GGA-PBEsol predicts that PtCuAl(1 1 0) in F-43m (10.2 Å thick) has a density of states N(E) averaged over approximately EF ± 0.2 eV of 0.352 states/eV per atom.